Computed values

## Au1 B1 [Fmmm]
MACE-MPA-0 (machine-learned potential) results
remark: doubtful: it relaxed to a cell whose proportions differ from the given one's by over 8%
cell volume per atom: 14.6 Å3/atom

## Co1 Pd1 Ti2 (110) [P4/mmm], 7.9 Å thin film
DFT (PBEsol) results
surface energy: 2.06 J/m2